GeSi₃ (P4̄m2, #115), Fe at an interstitial site, alloy with an ordered atomic arrangement; DD-RSH-CAM; dNN(Fe–Si) at q = +2 2.50 Å; dNN(Fe–Si) at q = +1 2.46 Å